- SiO2(101) (α-cristobalite, single SiOH: 4.9 nm⁻²), C atom (in C7H9O3Ru; bonded to H, O and 2 C; one of 2 alike) of the adsorbed product of the step O-Ru(EtCp)* + O3 → O-Ru(EtCpO3)* (earlier: Ru(EtCp)(dmpd) binds at O-H and loses dmpd as Hdmpd; dmpd = 2,4-dimethylpentadienyl), adsorbed at an areal density of 0.61/nm²: PBEsol ΔSCF on r2SCAN+rVV10 geometries (remark: not checked against measurements; the product may have lower forms) core-level C 1s binding-energy shift (relative to C bonded to H, 2 C and Ru in gaseous Ru(EtCp)(dmpd), C-C 1.43 Å, C-Ru 2.22 Å) 1.95 eV
- amorphous HfO2 with 6.7 F per nm², Zr atom (bonded to 4 Cl, and to 2 F of the surface) of intact adsorbed ZrCl4, coverage 0.84 per nm²: PBEsol ΔSCF on r2SCAN+rVV10 geometries (remark: not checked against measurements; one small patch, and a learned potential made the glass; the surface is metastable, as it has a lower form; a bond of the surface opens; less sure for a transition metal in a compound) core-level Zr 3d5/2 binding-energy shift (relative to Zr bonded to 4 Cl in gaseous ZrCl4) -0.57 eV